Crystal & Case & Theory & Remark & Average length of the stretching bonds [Å] & Cartesian harmonic force constant k coupling the two atoms along their bond [eV/Å²] & H-bond length d(H···Cl) [Å] \\
\hline
amorphous SiO2 with 4.1 OH per nm² & band of the O-H stretch of weakly hydrogen-bonded OH bonded to Si (one mode per cell) at the reacting site after the step O-H* + SiMe3Cl → O-SiMe2Cl* + CH4, 1.5 nm² cell & r2SCAN+rVV10 & one small patch, and a learned potential made the glass; the product may have lower forms & 0.972 & 44.1 & 2.22 \\